Calculated properties

NaBCl$_{4}$ [I-42m] was studied in DFT-r2SCAN, where its B–Cl nearest-neighbor distance equals 1.86 Å and its Na–Cl nearest-neighbor distance equals 2.97 Å.

Mo2Cr3B4 [P21/c] was studied in DFT-r2SCAN, where its B–B nearest-neighbor distance equals 1.81 Å, its Cr–B nearest-neighbor distance equals 2.13 Å and its Mo–B nearest-neighbor distance equals 2.29 Å.